DFT results

| formula | case | method | remark | net Ru deposition per ALD cycle at 300 °C [atoms/nm²] |
|---|---|---|---|---|
| Ru thermal ALD on Ru(0001) with RuO4 as the precursor and SiH(CH3)3 as the co-reactant | doses: 10 Pa for 2 s then 100 Pa for 10 s, with 5 s purges | a mean-field microkinetic model on RPBE//rev-vdW-DF2 (worse than guessing on published processes) | this model missed its lab check; no growth of Ru, with solid SiO2 favoured; that may be false, as this functional puts deposition too far uphill | -0.0050 |